DFT results

Within r²SCAN on HSE06 geometries, the tantalum interstitial in β-Si₃N₄ (charge +1, spin 1, about S6 symmetry, nucleus: Ta with 6 N at 2.40 to 2.41 Å, part of the defect and with the most spin) (remark: transition-metal guests' couplings missed their lab check; the orbital term is left out, and may be large; the isotropic part lacks core polarization; in a test radical the isotropic part was over 25% off the all-electron value) is found to have a ¹⁸¹Ta anisotropic hyperfine parameter b (A∥ = a + 2b) of -7.27 MHz.